Calculated properties

At the MACE-MPA-0 (machine-learned potential) level, a neutral Se vacancy in MgIn2Se4 (Fd-3m) (28-atom cell, from the pure elements) shows a defect formation enthalpy ΔH_f of 2.1 eV.